DFT results

Calculations on Hf4ZrSTe9 (Cm, no. 8) with DFT-LDA yield a DOS within ~0.4 eV of E_F of 0.275 states/eV per atom.